First-principles data

Within PBEsol, the (110) surface of Nb8Ni [I4/mmm] (6.8 Å film) is found to have a density of states within about 0.2 eV of the Fermi energy of 1.161 states/eV per atom. The (010) surface plane of monoclinic Be<sub>2</sub>ZnTe<sub>3</sub> [Cc, #9] (18.3 Å film) was studied in r2SCAN+rVV10, where its valence band maximum below the vacuum level equals 5.41 eV. Within PBEsol, a neutral germanium antisite on the selenium site in triclinic Ge<sub>5</sub>S<sub>2</sub>SeTe<sub>2</sub> [P1, #1] (50-atom cell, from the pure elements) (remark: doubtful) is found to have a ΔE<sub>f</sub> of 1.34 eV. Within rMS-RPBEl, cubic TaPtAl [F-43m, #216] is found to have a m<sub>e</sub>* of 0.14 m_0. The (10-11) surface plane of rhombohedral Rh<sub>2</sub>Pd<sub>3</sub> [R-3m, #166] (9.4 Å film) was studied in r2SCAN, where its γ<sub>surf</sub> equals 2.03 J/m2. A neutral niobium antisite on the nickel site (site 5 of 5) in tetragonal NbCrNi<sub>14</sub> [P4/mmm, #123] (32-atom cell, from the pure elements) was studied in r2SCAN (remark: doubtful), where its ΔE<sub>f</sub> equals 0.01 eV. The (010) surface plane of monoclinic WP<sub>2</sub> [C2/m, #12] (7.9 Å film) was studied in r2SCAN, where its workfunction equals 4.92 eV. Within HSE12s, a thin film exposing the (100) face of V<sub>2</sub>MnPd<sub>8</sub> (about 13 Å thick (on the ordered crystal's own axes), with Au for the outermost Pd) (remark: doubtful) is found to have a workfunction of 3.96 eV. Within r2SCAN+D3(BJ)-ATM, the (0001) surface plane of hexagonal MgPd<sub>3</sub>Au<sub>3</sub> [P6<sub>3</sub>/m, #176] (9.3 Å film) is found to have a γ<sub>surf</sub> of 1.30 J/m2. monoclinic Ga<sub>3</sub>AlAs<sub>3</sub>Sb [Cm, #8] was studied in PBEsol, where its cell volume per atom equals 24.2 Å3/atom. The (100) surface of CaWO4 [I41/amd] (3.7 Å film) was studied in HSE06, where its computed band-gap energy equals 6.15 eV. Within HSE06, copper incorporated on the tantalum sublattice (site 2 of 2) in monoclinic TaSe<sub>3</sub> [P2<sub>1</sub>/m, #11] (1 in 8) is found to have a density of states within about 0.4 eV of the Fermi energy of 0.111 states/eV per atom. Within HSE06, rhombohedral Zr<sub>2</sub>NiIr<sub>3</sub> [R-3m, #166] is found to have a density of states within about 0.4 eV of the Fermi energy of 0.734 states/eV per atom. N substituting for C (site 2 of 7) in Sn2Si6C7Ge [Cm] (1 in 14) was studied in r2SCAN, where its unit-cell parameter a equals 22.38 Å, its cell length b equals 3.265 Å, its c-axis lattice parameter equals 5.763 Å, its average of the 4 shortest interatomic distances from the doping site equals 2.018 Å and its relative change in volume per atom equals -0.286 %. A neutral In-on-Ga antisite (site 2 of 3) in In4Ga3AlSb8 [Pm] (32-atom cell, from the pure elements) was studied in PET-OMAD-S+D3(BJ) (machine-learned potential), where its ΔE<sub>f</sub> equals 0.19 eV. A neutral He interstitial in KAgRuF6 [P312] (27-atom cell) was studied in PBEsol, where its total spin magnetic moment of the cell equals 6 μ_B and its maximum site-projected spin moment equals 1.234 μ_B. A neutral vacancy on the silicon sublattice (4-fold site) in trigonal YAlSi<sub>2</sub> [P-3m1, #164] (32-atom cell) was studied in r2SCAN, where its density of states within about 0.4 eV of the Fermi energy equals 0.302 states/eV per atom. The (100) surface plane of monoclinic In<sub>5</sub>GaSb<sub>6</sub> [C2, #5] (13.7 Å film) was studied in r2SCAN, where its γ<sub>surf</sub> equals 0.45 J/m2. Fe5Si [Cmmm] was studied in N12 (remark: doubtful: it includes the strain energy of another functional's geometry), where its formation enthalpy equals -0.27 eV per atom. Pd3Tl2S2 [R-3m] was studied in PBEsol+DMFT, where its maximum PM-phase persistent d-shell moment equals 0.053 μ_B, its largest instantaneous d-shell moment m<sub>inst</sub> equals 0.802 μ_B and its quasiparticle mass renormalization equals 1.053. Within r2SCAN+SOC, a neutral scandium antisite on the palladium site (next to 3 Mg, 6 Pd, 4 Sc and 1 Sn) in rhombohedral MgSc<sub>2</sub>Pd<sub>4</sub>Sn [R-3m, #166] (32-atom cell, from the pure elements) (remark: doubtful: it includes the strain energy of another functional's geometry) is found to have a ΔE<sub>f</sub> of 1.75 eV. Within PBEsol, the (100) surface plane of monoclinic CsRb<sub>4</sub>F<sub>5</sub> [C2/m, #12] (11.6 Å film) is found to have a γ<sub>surf</sub> of 0.44 J/m2. monoclinic Zn<sub>2</sub>Sn<sub>2</sub>SiGeO<sub>10</sub> [C2, #5] was studied in HSE06, where its computed band-gap energy equals 4.11 eV. A neutral iron antisite on the cobalt site in cubic TiFeCoGa [F-43m, #216] (32-atom cell, from the pure elements) was studied in PET-OMat-S (machine-learned potential), where its ΔE<sub>f</sub> equals 0.34 eV. A neutral vacancy on the palladium sublattice in cubic YAgPd<sub>6</sub>O<sub>8</sub> [Pm-3, #200] (32-atom cell) was studied in HSE06, where its computed widest band gap in the vicinity of the Fermi level equals 0.688 eV and its computed energy gap between occupied and unoccupied states equals 0.000 eV. Within HISS, tetragonal Rh<sub>4</sub>Co<sub>5</sub> [I4/mmm, #139] is found to have a computed band-gap energy of 0.00 eV. Within r2SCAN, trigonal Mg<sub>2</sub>CdHf<sub>3</sub>N<sub>6</sub> [P31m, #157] is found to have a hole effective mass m<sub>h</sub>* harmonically averaged over directions of 0.529 m_0 and a formation energy referenced to the P3m1 phases of MgHfN<sub>2</sub> and CdHfN<sub>2</sub> of -0.487 meV per atom. Within r2SCAN, the (10-11) surface plane of hexagonal Co<sub>5</sub>Ge<sub>3</sub> [P6<sub>3</sub>/mcm, #193] (9.3 Å film) is found to have a total magnetic moment per atom of 0.78 μB/atom. Within r2SCAN+SOC, tetragonal Mg<sub>5</sub>Zr<sub>4</sub> [I4/mmm, #139] (remark: doubtful: it includes the strain energy of another functional's geometry) is found to have a formation enthalpy of 0.01 eV per atom. monoclinic K<sub>2</sub>MgGeS<sub>4</sub> [C2, #5] was studied in HISS+SOC, where its computed band-gap energy equals 4.71 eV. Within PBEsol, the (11-20) surface plane of trigonal MgCdZn<sub>2</sub>Te<sub>4</sub> [P3m1, #156] (11.0 Å film) is found to have a valence band maximum below the vacuum level of 5.44 eV. The (010) surface of Pt6AuCu5 [Immm] (10.9 Å film) was studied in GAM, where its workfunction equals 5.11 eV.